Computed values

Within HSE06 on r²SCAN+rVV10 geometries, NbOI₂-type monolayer NbOI₂ (at +2% strain along the metal-oxygen chain axis with the other axis held, in a form with no polar shift, on the polar form's lattice) (remark: not checked against measurements) is found to have a ΔE relative to the polar phase of 228.72 meV per 8-atom cell.
Within LDA, a monolayer of NbOBr₂ isostructural with NbOI₂ (at +2% biaxial strain, in a form with the cell's two metals shifted opposite ways, on the polar form's lattice) (remark: not checked against measurements) is found to have a ΔE relative to the polar phase of 6.28 meV per 8-atom cell.